Simulation summary

compound; space group; system; theory; result
trigonal ordered Na₀.₅Li₂.₅P; P3m1; -; PET-OMat-S+D3(BJ) (machine-learned potential); "shear modulus (Hill average) 33.48 GPa; Young's modulus (Hill average) 79.15 GPa; elastic constant C11 99.73 GPa; elastic constant C12 18.77 GPa; elastic constant C13 14.20 GPa; elastic constant C33 82.04 GPa"
tetragonal ordered Ge₀.₉Si₀.₁; I-4m2; -; PBEsol; lowest optical phonon at the zone centre (negative if imaginary) 61.06 cm⁻¹
Ba2ZrVS6; P-3m1; -0.75% biaxial strain in the (11-20) plane; PBE; volume 23.9 Å³/atom
monoclinic Ga₂AlN₃; C2/c; -; MACE-MPA-0 (machine-learned potential); volume 9.3 Å³/atom
orthorhombic AgFeSnO₄; Pmc2₁; -; PBE+U; "lattice constant a 3.139 Å; lattice constant b 11.28 Å; lattice constant c 9.581 Å"
SiTe2; -; sheet; LDA; density of states within about 0.2 eV of the Fermi level 0.443 states/eV per atom
Zn2SeS; P-4m2; -1% biaxial strain in the (001) plane; HSE06; calculated smallest direct gap 2.497 eV
Pb2CdSe3; P-3m1; -; PBE; "lattice constant a 4.287 Å; lattice constant c 10.47 Å; density 7.607 g/cm³; mean distance to the nearest neighbour 2.996 Å"